Computed values

DFT-r2SCAN run on migration of the complex of substitutional Ag and a vacancy on Ni sites along the Σ3 (111) symmetric tilt grain boundary about [1-10] in CsCl-structured NiAl (remark: not checked against measurements; a lower path may exist) finished: migration barrier (along [1-10]) = 2.86 eV, migration barrier (along [11-2]) = 2.86 eV, migration barrier in the easiest direction minus the bulk's = 0.13 eV, migration barrier in the easiest direction minus the bulk's, plus the segregation energy = -0.76 eV
optB86b-vdW on r2SCAN geometries run on HfC (space group Fm-3m), vacancy-assisted magnesium migration, on Hf's site, paired with a vacancy of Hf (remark: not checked against measurements; a lower path may be missing; activation energies built on it missed their lab check) finished: migration barrier (in all three dimensions) = 4.89 eV, top of the highest hop in which the guest moves (above the lowest guest-vacancy pair) = 2.37 eV
DFT-r2SCAN run on MoP (space group P-6m2), vacancy-assisted vanadium migration, on Mo's site, paired with a vacancy of Mo (remark: not checked against measurements; activation energies built on it missed their lab check) finished: migration barrier (within the (001) plane) = 3.99 eV, upper bound on the migration barrier (in all three dimensions) = 5.33 eV, top of the highest hop in which the guest moves (above the lowest guest-vacancy pair) = 2.80 eV